- I41/amd Mo2N(001) on I-4 ZnAl2Te4(100): r2SCAN+rVV10 d_min (film–substrate) 2.70 Å, interfacial dipole -1.57 eV
- cubic RuAl(111)/tetragonal CaMoO4(001) interface: r2SCAN+rVV10 d_min (film–substrate) 1.88 Å, interfacial dipole 0.595 eV